Simulation summary

formula; symmetry; case; theory; remark; result; expt.
MnCoSb2As2; Pm, monoclinic; -; PBE; -; "DOS within ~0.2 eV of E_F 0.443 states/eV per atom; spin polarization ratio near the Fermi energy -35.48 %; maximum spin magnetic moment on a single atom 2.291 μ_B"; -
AgCuAl; P3m1, trigonal; P = 9 GPa; MS2; -; "DOS within ~0.2 eV of E_F 0.290 states/eV per atom; ⟨v_F⟩ 9.258 10⁵ m/s"; -
Nb3Ta3PtAl; R3, rhombohedral; -; PBEsol; -; DOS within ~0.2 eV of E_F 1.304 states/eV per atom; -
SnGe; F-43m; +2.25% shear strain between [110] and [001]; optB88-vdW; -; "DOS within ~0.2 eV of E_F 0.070 states/eV per atom; strain energy per atom 1.395 meV per atom; shear stress σ_s 0.682 GPa"; -
CsCl-type CdLa; -; -; PBEsol; -; "DOS within ~0.2 eV of E_F 1.303 states/eV per atom; ⟨v_F⟩ 3.331 10⁵ m/s; Hill-averaged shear modulus G_H 18.16 GPa; Young's modulus E in the Hill approximation 48.59 GPa; elastic stiffness constant C11 58.05 GPa; elastic stiffness constant C12 45.75 GPa"; -
HfTa2ZrSi4; Pmm2; -1% biaxial strain in the (001) plane; r2SCAN; -; "DOS within ~0.2 eV of E_F 0.458 states/eV per atom; mean in-plane stress (negative in compression) -1.606 GPa"; -
WP2; C2/m; +3% shear strain between [010] and [001]; PBEsol; -; "DOS within ~0.2 eV of E_F 0.266 states/eV per atom; strain energy per atom 3.315 meV per atom; shear stress σ_s 2.412 GPa"; -
PtPdNi2Ge4; Pm, monoclinic; ε_biax = +2.25% in the (001) plane, all other strains zero; BLYP; -; DOS within ~0.2 eV of E_F 0.322 states/eV per atom; -
rock-salt lanthanum antimonide; Fm-3m, cubic; -; PBEsol; -; "DOS within ~0.2 eV of E_F 0.156 states/eV per atom; ⟨v_F⟩ 5.184 10⁵ m/s; Hill-averaged shear modulus G_H 31.06 GPa; Young's modulus E in the Hill approximation 78.94 GPa; elastic stiffness constant C11 144.1 GPa; elastic stiffness constant C12 13.99 GPa"; -
TaNbRu2; P4/mmm, tetragonal; -1.5% isotropic strain within the (100) plane; PBE; -; DOS within ~0.2 eV of E_F 0.908 states/eV per atom; -
fluorite-type cobalt disilicide; -; -1.2% isotropic strain within the (001) plane; WC; -; "DOS within ~0.2 eV of E_F 0.347 states/eV per atom; ⟨v_F⟩ 7.357 10⁵ m/s"; -
NbOTe; Cmmm; -; r2SCAN; -; DOS within ~0.2 eV of E_F 0.643 states/eV per atom; -
L12 ScPt3; Pm-3m; -; r2SCAN; -; "DOS within ~0.2 eV of E_F 0.653 states/eV per atom; ⟨v_F⟩ 4.140 10⁵ m/s"; -
VNbS4; Cmmm; at 2 GPa; rSCAN; -; DOS within ~0.2 eV of E_F 0.615 states/eV per atom; -
MoRu; P-6m2; -; PBE; -; "DOS within ~0.2 eV of E_F 0.924 states/eV per atom; ⟨v_F⟩ 4.933 10⁵ m/s"; -
Ti2GeO; Cmmm; -; PBE; -; "DOS within ~0.2 eV of E_F 0.353 states/eV per atom; ⟨v_F⟩ 3.448 10⁵ m/s"; -
GaAlNSb; R3m, rhombohedral; -; PBE; doubtful; DOS within ~0.2 eV of E_F 0.314 states/eV per atom; -
Si7C; Amm2, orthorhombic; ε_biax = -3.6% in the (001) plane, all other strains zero; r2SCAN; -; "DOS within ~0.2 eV of E_F 0.077 states/eV per atom; strain energy per atom 38.51 meV per atom; mean in-plane stress (negative in compression) -10.47 GPa"; -
InAl; R-3m; -; r2SCAN; doubtful: the k-mesh, or the interpolation on it, may be too coarse; "DOS within ~0.2 eV of E_F 0.418 states/eV per atom; ⟨v_F⟩ 14.27 10⁵ m/s"; -
VSi; F-43m, cubic; -; r2SCAN; -; "DOS within ~0.2 eV of E_F 1.262 states/eV per atom; ⟨v_F⟩ 1.468 10⁵ m/s; spin polarization ratio near the Fermi energy 91.66 %; maximum spin magnetic moment on a single atom 1.116 μ_B"; -
Sr2TiRuO6; P4/mmm, tetragonal; -; r2SCAN; -; "DOS within ~0.2 eV of E_F 0.134 states/eV per atom; spin polarization ratio near the Fermi energy -87.51 %; maximum spin magnetic moment on a single atom 1.425 μ_B"; -
Y3Ir2Ga2Sb2; C2/m, monoclinic; uniaxial strain ∥ [001]: +1.5%; PBE; -; DOS within ~0.2 eV of E_F 0.440 states/eV per atom; -
GeTeSe4; Cmmm, orthorhombic; P = 1.5 GPa; PBE; -; DOS within ~0.2 eV of E_F 0.607 states/eV per atom; -
CsCl-type AuY; -; -; PBE; -; "DOS within ~0.2 eV of E_F 0.603 states/eV per atom; ⟨v_F⟩ 6.003 10⁵ m/s; Hill-averaged shear modulus G_H 32.60 GPa; Young's modulus E in the Hill approximation 86.74 GPa; elastic stiffness constant C11 126.9 GPa; elastic stiffness constant C12 64.37 GPa"; -
SrCu2As2; I4/mmm; -; LDA; -; DOS within ~0.2 eV of E_F 0.391 states/eV per atom; -
TaPtNi2Si4; Pm, monoclinic; -; LDA; -; DOS within ~0.2 eV of E_F 0.299 states/eV per atom; -
YLiSi; P-62m; -3.6% biaxial strain in the (0001) plane; PBEsol; doubtful; DOS within ~0.2 eV of E_F 0.117 states/eV per atom; -
Heusler Co2MnGa; Fm-3m, cubic; -; PBE; -; "DOS within ~0.2 eV of E_F 0.589 states/eV per atom; ⟨v_F⟩ 2.017 10⁵ m/s; spin polarization ratio near the Fermi energy 68.17 %; maximum spin magnetic moment on a single atom 2.740 μ_B"; ordered moment 3 μB (L21, for Mn)
SrSnSe2Te; -; sheet; rev-vdW-DF2; -; DOS within ~0.2 eV of E_F 1.047 states/eV per atom; -
niobium disulphide (NbS2); -; 2D form, in the NbSe2 lattice; r2SCAN; -; DOS within ~0.2 eV of E_F 1.018 states/eV per atom; -
alpha-zirconium; -; ε_biax = +3% in the (10-10) plane, all other strains zero; PBEsol; -; "DOS within ~0.2 eV of E_F 1.099 states/eV per atom; ⟨v_F⟩ 3.167 10⁵ m/s; strain energy per atom 27.72 meV per atom; mean in-plane stress (negative in compression) 6.269 GPa"; -
InWO3; Pm-3m; +1.5% uniaxial strain along [001], other dimensions held; LAK; doubtful; DOS within ~0.2 eV of E_F 0.238 states/eV per atom; -